Computed values

According to rev-vdW-DF2, a parallel bilayer of BN sliding from Ab Bc to Ab Ca stacking (under a vertical pressure of 1 GPa, sites lettered from the bottom, anions in capitals) (remark: not checked against measurements) has a peak interlayer shear stress τ_max of 344 MPa.
According to DFT-LDA, a bilayer of GaSe-type GaInS2 (S-Ga-In-S from the bottom) on SnSe2 sliding from AbC AbbA to AbC BccB stacking (stacking listed bottom to top, anions in uppercase, layers strained to a common in-plane lattice constant) (remark: not checked against measurements) has a peak interlayer shear stress (out of AbC AbbA stacking) of 413 MPa.